Computed values

At the r2SCAN+rVV10 level, hexagonal Cs₄Na₂BiP [P-6m2, no. 187] shows an electron DOS mass mde of 0.18 m_0, an effective density of states for electrons at T = 300 K of 1.8e+18 cm^-3, a ΔE to next CB of 1.39 eV, an effective hole mass of 3.8 m_0, a DOS effective mass m*_DOS (holes) of 7.0 m_0 and a hole effective density of states (Nv) at 300 K of 4.6e+20 cm^-3.
According to r2SCAN+U, KMn(CO3)F [P-6c2] has an electron DOS mass mde of 0.59 m_0, an effective density of states for electrons at T = 300 K of 1.1e+19 cm^-3, a ΔE to next CB (same spin) of 0.85 eV, an effective hole mass of 7.8 m_0, a DOS effective mass m*_DOS (holes) of 12 m_0 and a hole effective density of states (Nv) at 300 K of 1e+21 cm^-3.
According to r²SCAN, Rb2UO2Cl4·2H2O [P-1] has an electron DOS mass mde of 39 m_0, an effective density of states for electrons at T = 300 K of 6e+21 cm^-3, a ΔE to next CB of 0.15 eV, an effective hole mass of 4.3 m_0, a DOS effective mass m*_DOS (holes) of 4.5 m_0 and a hole effective density of states (Nv) at 300 K of 2.4e+20 cm^-3.
According to r2SCAN+U+rVV10, rhombohedral Cd₃CoCl₈ [R-3m, no. 166] has an electron DOS mass mde of 13 m_0, an effective density of states for electrons at T = 300 K of 1.1e+21 cm^-3, a ΔE to next CB (same spin) of 0.58 eV, an effective hole mass of 3.2 m_0, a DOS effective mass m*_DOS (holes) of 4.2 m_0 and a hole effective density of states (Nv) at 300 K of 2.2e+20 cm^-3.
At the r2SCAN+rVV10 level, monoclinic Cs₃AsTe₃ [C2/m, no. 12] shows an electron DOS mass mde of 3.1 m_0, an effective density of states for electrons at T = 300 K of 1.4e+20 cm^-3, a ΔE to next CB of 0.51 eV, an effective hole mass of 1.2 m_0, a DOS effective mass m*_DOS (holes) of 2.6 m_0 and a hole effective density of states (Nv) at 300 K of 1.1e+20 cm^-3.
According to r2SCAN+U, brownmillerite (Ca₂FeAlO₅) has an electron DOS mass mde of 16 m_0, an effective density of states for electrons at T = 300 K of 1.6e+21 cm^-3, a ΔE to next CB (same spin) of 0.02 eV, an effective hole mass of 0.71 m_0, a DOS effective mass m*_DOS (holes) of 1.9 m_0 and a hole effective density of states (Nv) at 300 K of 6.8e+19 cm^-3.
At the r2SCAN+U level, Sr2CrTaO6 [Fm-3m] shows an electron DOS mass mde of 1.7 m_0, an effective density of states for electrons at T = 300 K of 5.8e+19 cm^-3, a ΔE to next CB (same spin) of 0.44 eV, an effective hole mass of 2.5 m_0, a DOS effective mass m*_DOS (holes) of 4.1 m_0 and a hole effective density of states (Nv) at 300 K of 2.1e+20 cm^-3.
According to r2SCAN+U+rVV10, WICl3 [C2/m] has an electron DOS mass mde of 7.2 m_0, an effective density of states for electrons at T = 300 K of 4.8e+20 cm^-3, a ΔE to next CB (same spin) of 0.06 eV, an effective hole mass of 4.9 m_0, a DOS effective mass m*_DOS (holes) of 7.1 m_0 and a hole effective density of states (Nv) at 300 K of 4.7e+20 cm^-3.
At the r²SCAN level, tetragonal Hf₂Pt₂InBi [I-42d, no. 122] shows an electron DOS mass mde of 1.1 m_0, an effective density of states for electrons at T = 300 K of 3.1e+19 cm^-3, a ΔE to next CB of 0.00 eV, an effective hole mass of 0.69 m_0, a DOS effective mass m*_DOS (holes) of 2.2 m_0 and a hole effective density of states (Nv) at 300 K of 8e+19 cm^-3.
According to r2SCAN+rVV10, C8H24N6NiO4 [P-1] has an electron DOS mass mde of 6.6 m_0, an effective density of states for electrons at T = 300 K of 4.2e+20 cm^-3, a ΔE to next CB (same spin) of 0.10 eV, a separation between the spin-up and spin-down conduction band minima of 0.08 eV, an effective hole mass of 5.0 m_0 and a DOS effective mass m*_DOS (holes) of 4.0 m_0.
According to r2SCAN+rVV10, CsAmI3 [Cmcm] has an electron DOS mass mde of 0.42 m_0, an effective density of states for electrons at T = 300 K of 6.8e+18 cm^-3, a ΔE to next CB (same spin) of 0.05 eV, a separation between the spin-up and spin-down conduction band minima of 0.62 eV, an effective hole mass of 4.8 m_0 and a DOS effective mass m*_DOS (holes) of 5.4 m_0.
At the r²SCAN level, Rb2W2O7 [Pbam] shows an electron DOS mass mde of 2.6 m_0, an effective density of states for electrons at T = 300 K of 1e+20 cm^-3, a ΔE to next CB of 0.00 eV, an effective hole mass of 3.2 m_0, a DOS effective mass m*_DOS (holes) of 9.2 m_0 and a hole effective density of states (Nv) at 300 K of 7e+20 cm^-3.
According to r2SCAN+rVV10, triclinic C₁₂H₁₄FeN₄O₆ [P-1, no. 2] has an electron DOS mass mde of 1.7 m_0, an effective density of states for electrons at T = 300 K of 5.7e+19 cm^-3, a ΔE to next CB (same spin) of 0.23 eV, a DOS effective mass m*_DOS (holes) of 19 m_0, a hole effective density of states (Nv) at 300 K of 2.1e+21 cm^-3 and an energy separation to the next valence band of the same spin of 1.02 eV.
At the r2SCAN+rVV10 level, monoclinic P₄O₈ [C2/c, no. 15] shows an electron DOS mass mde of 3.0 m_0, an effective density of states for electrons at T = 300 K of 1.3e+20 cm^-3, a ΔE to next CB of 0.26 eV, an effective hole mass of 2.0 m_0, a DOS effective mass m*_DOS (holes) of 5.5 m_0 and a hole effective density of states (Nv) at 300 K of 3.2e+20 cm^-3.
According to r²SCAN, orthorhombic Ag₃Cl₂F [Cmc2₁, no. 36] has an electron DOS mass mde of 0.33 m_0, an effective density of states for electrons at T = 300 K of 4.7e+18 cm^-3, a ΔE to next CB of 3.24 eV, an effective hole mass of 1.5 m_0, a DOS effective mass m*_DOS (holes) of 2.3 m_0 and a hole effective density of states (Nv) at 300 K of 8.7e+19 cm^-3.
At the r²SCAN level, monoclinic NaLi₄TaO₅ [C2/m, no. 12] shows an electron DOS mass mde of 3.1 m_0, an effective density of states for electrons at T = 300 K of 1.4e+20 cm^-3, a ΔE to next CB of 0.02 eV, an effective hole mass of 2.0 m_0, a DOS effective mass m*_DOS (holes) of 6.3 m_0 and a hole effective density of states (Nv) at 300 K of 4e+20 cm^-3.
At the r2SCAN+rVV10 level, monoclinic C₂H₁₂Br₄HgN₂O [P2₁/m, no. 11] shows an electron DOS mass mde of 0.72 m_0, an effective density of states for electrons at T = 300 K of 1.5e+19 cm^-3, a ΔE to next CB of 0.48 eV, an effective hole mass of 5.8 m_0, a DOS effective mass m*_DOS (holes) of 6.7 m_0 and a hole effective density of states (Nv) at 300 K of 4.3e+20 cm^-3.
According to r2SCAN+U, orthorhombic MnPd₃O₆ [Cmmm, no. 65] has an electron DOS mass mde of 1.5 m_0, an effective density of states for electrons at T = 300 K of 4.6e+19 cm^-3, a ΔE to next CB (same spin) of 0.11 eV, an effective hole mass of 2.4 m_0, a DOS effective mass m*_DOS (holes) of 4.1 m_0 and a hole effective density of states (Nv) at 300 K of 2.1e+20 cm^-3.
According to r²SCAN, orthorhombic RbLi₆(BO₃)₂F [Pnma, no. 62] has an electron DOS mass mde of 0.63 m_0, an effective density of states for electrons at T = 300 K of 1.3e+19 cm^-3, a ΔE to next CB of 0.35 eV, an effective hole mass of 3.3 m_0, a DOS effective mass m*_DOS (holes) of 7.8 m_0 and a hole effective density of states (Nv) at 300 K of 5.5e+20 cm^-3.
At the r2SCAN+rVV10 level, orthorhombic NaCuUTe₃ [Cmcm, no. 63] shows an electron DOS mass mde of 2.6 m_0, an effective density of states for electrons at T = 300 K of 1.1e+20 cm^-3, a ΔE to next CB (same spin) of 0.13 eV, an effective hole mass of 2.4 m_0, a DOS effective mass m*_DOS (holes) of 6.0 m_0 and a hole effective density of states (Nv) at 300 K of 3.6e+20 cm^-3.
According to r²SCAN, AuPO4 [C2/c] has an electron DOS mass mde of 5.6 m_0, an effective density of states for electrons at T = 300 K of 3.4e+20 cm^-3, a ΔE to next CB of 0.27 eV, an effective hole mass of 2.6 m_0, a DOS effective mass m*_DOS (holes) of 5.8 m_0 and a hole effective density of states (Nv) at 300 K of 3.5e+20 cm^-3.
At the r2SCAN+rVV10 level, K3Y2PuSe6 [C2/m] shows an electron DOS mass mde of 13 m_0, an effective density of states for electrons at T = 300 K of 1.2e+21 cm^-3, a ΔE to next CB (same spin) of 0.00 eV, a separation between the spin-up and spin-down conduction band minima of 0.61 eV, a DOS effective mass m*_DOS (holes) of 18 m_0 and a hole effective density of states (Nv) at 300 K of 1.8e+21 cm^-3.
According to r²SCAN, monoclinic Bi₄O₅I₂ [P2₁, no. 4] has an electron DOS mass mde of 0.83 m_0, an effective density of states for electrons at T = 300 K of 1.9e+19 cm^-3, a ΔE to next CB of 0.02 eV, an effective hole mass of 4.2 m_0, a DOS effective mass m*_DOS (holes) of 6.2 m_0 and a hole effective density of states (Nv) at 300 K of 3.9e+20 cm^-3.
According to r2SCAN+rVV10, RbMnTiSe3 [P21/m] has an electron DOS mass mde of 2.8 m_0, an effective density of states for electrons at T = 300 K of 1.2e+20 cm^-3, a ΔE to next CB (same spin) of 0.00 eV, an effective hole mass of 4.8 m_0, a DOS effective mass m*_DOS (holes) of 8.5 m_0 and a hole effective density of states (Nv) at 300 K of 6.2e+20 cm^-3.